| crystal | theory | result |
|---|---|---|
| interface of InGaAs (In fraction 0.9375) with AlAsSb (Sb fraction 0.5), coherently strained to (001)-oriented GaSb | HSE06 + SOC | conduction-band offset (AlAs0.5Sb0.5 minus In0.9375Ga0.0625As) 1.08 eV; valence-band offset (In0.9375Ga0.0625As minus AlAs0.5Sb0.5) 0.00250 eV; theoretical energy gap of In0.9375Ga0.0625As 0.241 eV; theoretical energy gap of AlAs0.5Sb0.5 1.32 eV |
| CdSe0.125Te0.875/Cd0.3125Mg0.6875Se0.5Te0.5 on MgTe(110) | HSE06 + SOC | conduction-band offset (Cd0.3125Mg0.6875Se0.5Te0.5 minus CdSe0.125Te0.875) 0.251 eV; valence-band offset (CdSe0.125Te0.875 minus Cd0.3125Mg0.6875Se0.5Te0.5) 0.451 eV; theoretical energy gap of CdSe0.125Te0.875 1.17 eV; theoretical energy gap of Cd0.3125Mg0.6875Se0.5Te0.5 1.87 eV |
| In0.4375Ga0.5625As0.625P0.375/AlAs on GaAs(001) | HSE06 + SOC | conduction-band offset (AlAs minus In0.4375Ga0.5625As0.625P0.375) 0.272 eV; valence-band offset (In0.4375Ga0.5625As0.625P0.375 minus AlAs) 0.499 eV; theoretical energy gap of In0.4375Ga0.5625As0.625P0.375 1.20 eV; theoretical energy gap of AlAs 1.97 eV |
| interface of In0.8125Ga0.1875As0.6875P0.3125 with In0.3125Al0.6875As0.8125P0.1875, coherently strained to (001)-oriented InP | HSE06 + SOC | conduction-band offset (In0.3125Al0.6875As0.8125P0.1875 minus In0.8125Ga0.1875As0.6875P0.3125) 0.761 eV; valence-band offset (In0.8125Ga0.1875As0.6875P0.3125 minus In0.3125Al0.6875As0.8125P0.1875) 0.248 eV; theoretical energy gap of In0.8125Ga0.1875As0.6875P0.3125 0.728 eV; theoretical energy gap of In0.3125Al0.6875As0.8125P0.1875 1.74 eV |
| interface of In0.3125Ga0.6875As0.5625P0.4375 with InGaAs (In fraction 0.125), coherently strained to (001)-oriented In0.125Al0.875As | HSE06 + SOC | conduction-band offset (In0.125Ga0.875As minus In0.3125Ga0.6875As0.5625P0.4375) -0.124 eV; valence-band offset (In0.3125Ga0.6875As0.5625P0.4375 minus In0.125Ga0.875As) -0.163 eV; theoretical energy gap of In0.3125Ga0.6875As0.5625P0.4375 1.31 eV; theoretical energy gap of In0.125Ga0.875As 1.02 eV |
| Zn0.5Cd0.5Te/Hg0.1875Zn0.5Cd0.3125Te on Hg0.1875Zn0.5Cd0.3125Te(001) | HSE06 + SOC | conduction-band offset (Hg0.1875Zn0.5Cd0.3125Te minus Zn0.5Cd0.5Te) -0.263 eV; valence-band offset (Zn0.5Cd0.5Te minus Hg0.1875Zn0.5Cd0.3125Te) -0.105 eV; theoretical energy gap of Zn0.5Cd0.5Te 1.55 eV; theoretical energy gap of Hg0.1875Zn0.5Cd0.3125Te 1.18 eV |
| interface of In0.25Ga0.75As0.1875Sb0.8125 with AlGaSb (Al fraction 0.6875), coherently strained to (001)-oriented GaSb | HSE06 + SOC | conduction-band offset (Al0.6875Ga0.3125Sb minus In0.25Ga0.75As0.1875Sb0.8125) 0.754 eV; valence-band offset (In0.25Ga0.75As0.1875Sb0.8125 minus Al0.6875Ga0.3125Sb) 0.247 eV; theoretical energy gap of In0.25Ga0.75As0.1875Sb0.8125 0.335 eV; theoretical energy gap of Al0.6875Ga0.3125Sb 1.34 eV |
| interface of GaSb with InAlAs (In fraction 0.8125), coherently strained to (110)-oriented In0.555Ga0.445As | HSE06 + SOC | conduction-band offset (In0.8125Al0.1875As minus GaSb) -0.501 eV; valence-band offset (GaSb minus In0.8125Al0.1875As) 0.870 eV; theoretical energy gap of GaSb 0.404 eV; theoretical energy gap of In0.8125Al0.1875As 0.774 eV |
| interface of In0.5Ga0.5As0.9375Sb0.0625 with Al0.625Ga0.375As0.5Sb0.5, coherently strained to (110)-oriented InP | HSE06 + SOC | conduction-band offset (Al0.625Ga0.375As0.5Sb0.5 minus In0.5Ga0.5As0.9375Sb0.0625) 0.971 eV; valence-band offset (In0.5Ga0.5As0.9375Sb0.0625 minus Al0.625Ga0.375As0.5Sb0.5) -0.00771 eV; theoretical energy gap of In0.5Ga0.5As0.9375Sb0.0625 0.561 eV; theoretical energy gap of Al0.625Ga0.375As0.5Sb0.5 1.52 eV |
| interface of InAs with Al0.5Ga0.5As0.375Sb0.625, coherently strained to (001)-oriented InP | HSE06 + SOC | conduction-band offset (Al0.5Ga0.5As0.375Sb0.625 minus InAs) 1.21 eV; valence-band offset (InAs minus Al0.5Ga0.5As0.375Sb0.625) -0.186 eV; theoretical energy gap of InAs 0.319 eV; theoretical energy gap of Al0.5Ga0.5As0.375Sb0.625 1.34 eV |
| interface of Si with SiSn (Sn fraction 0.125), coherently strained to (001)-oriented Si0.375Ge0.625 | HSE06 + SOC | conduction-band offset (Si0.875Sn0.125 minus Si) 0.282 eV; valence-band offset (Si minus Si0.875Sn0.125) -0.164 eV; theoretical energy gap of Si 0.711 eV; theoretical energy gap of Si0.875Sn0.125 0.830 eV |
| interface of InGaAs (In fraction 0.9375) with InAlP (In fraction 0.875), coherently strained to (001)-oriented AlAs0.375Sb0.625 | HSE06 + SOC | conduction-band offset (In0.875Al0.125P minus In0.9375Ga0.0625As) 0.627 eV; valence-band offset (In0.9375Ga0.0625As minus In0.875Al0.125P) 0.424 eV; theoretical energy gap of In0.9375Ga0.0625As 0.334 eV; theoretical energy gap of In0.875Al0.125P 1.38 eV |